DFT-r2SCAN predicts that B on Si's site next to In on Si's site in diamond cubic Si in Fd-3m (in its lowest form at each charge) (remark: the spin is unsure) has a lowest principal value of the elastic dipole (positive if it expands the crystal) (charge 0) of -9.7 eV, a middle principal value of the elastic dipole (positive if it expands the crystal) (charge 0) of 1.1 eV and a highest principal value of the elastic dipole (positive if it expands the crystal) (charge 0) of 1.1 eV.